Computed values

a-In-Zn-O (cation ratio In:Zn = 2:1), In atom (bonded to 5 O; to 4 O without the defect; 3.74 Å from the defect) at an O vacancy with one H 3.3 Å away (charge -1; as H on metal; the missing O was bonded to 3 In and 1 Zn; the metals nearest to the vacant site are In at 1.8 Å, In at 1.9 Å, In at 2.0 Å, In at 3.4 Å and In at 3.5 Å) by HSE06 on r2SCAN geometries (remark: such values missed their lab check, which had only other elements; a learned potential made the glass; metals trap two of the electrons, and in HSE06 such forms are almost never as stable as charge +1) => C_Q(¹¹⁵In) 263 MHz
amorphous In-Zn oxide (In:Zn = 5:1), In atom (bonded to 5 O; 2.74 Å from the defect) at an O vacancy holding two H (charge +2; as one H on metal and a hydroxyl; the missing O was bonded to 3 In; nearest metals In at 2.0 Å, In at 2.1 Å, In at 2.3 Å, Zn at 3.4 Å and In at 3.6 Å) by r²SCAN (remark: such values missed their lab check, which had only other elements; a learned potential made the glass) => C_Q(¹¹⁵In) -133 MHz, η (EFG) 0.65